Calculated properties

When SnO2 (P42/mnm) with S on 1.04% of the O sites (5.7×10²⁰ cm⁻³) (periodic array of neutral dopants, at the undoped r2SCAN lattice, site symmetry m, no spin-orbit coupling) is calculated with LAK on r2SCAN geometries (remark: not checked against measurements; another form is close in energy, and other methods may prefer it), the calculated mean energy of the S p level in the gap (above the valence band edge) is 0.35 eV, the calculated bottom of the S p level in the gap (above the valence band edge) is 0.34 eV, the calculated top of the S p level in the gap (above the valence band edge) is 0.37 eV, the filling of the S p level in the gap is 100 % and the share on S of the S p level in the gap is 46 %.